Computed values

When F6 Mn1 Tl1 (R-3, No. 148) (using the TlCoF6 cell parameters) is calculated with HSE06 hybrid DFT (remark: doubtful: the result may owe much to the strain of another method's geometry), the maximum atom-resolved spin moment is 2.802 μ_B. We ran rVV10 on Br2 O2 Sm1 Y1 (Imma, No. 74) ((001) biaxial strain, ε = -1%) and found that its maximum atom-resolved spin moment is 4.939 μ_B. We ran r2SCAN meta-GGA on Ba2 Ni1 O6 Te1 (Fm-3m, No. 225) (remark: not the ground state) and found that its maximum atom-resolved spin moment is 1.719 μ_B. When Br6 V1 Zr1 (P-31m, No. 162) is calculated with DFT-LDA, the maximum atom-resolved spin moment is 2.240 μ_B. When Na3MnH6 (R-3) (-3.6% biaxial strain in the (11-20) plane, other dimensions held) is calculated with DFT-LDA, the maximum atom-resolved spin moment is 2.327 μ_B. We ran GGA-PBEsol on Co1 Mn1 O3 (R3, No. 146) (remark: doubtful: a reported test of magnetic order or of stability may not show what is said of it) and found that its maximum atom-resolved spin moment is 2.028 μ_B. We ran r2SCAN meta-GGA on NaRuF6 (R-3) (+1% biaxial strain in the (0001) plane, other dimensions held) and found that its maximum atom-resolved spin moment is 1.842 μ_B, its elastic strain energy is 0.159 meV atom⁻¹ and its average in-plane stress (tensile positive) is 0.168 GPa. We ran r2SCAN meta-GGA on SrMoF6 (C2/m) (+1.5% biaxial strain in the (100) plane, other dimensions held) (remark: doubtful: it relaxed to a cell whose proportions differ from the given one's by over 8%) and found that its maximum atom-resolved spin moment is 1.244 μ_B, its elastic strain energy is 2.844 meV atom⁻¹ and its average in-plane stress (tensile positive) is 2.050 GPa.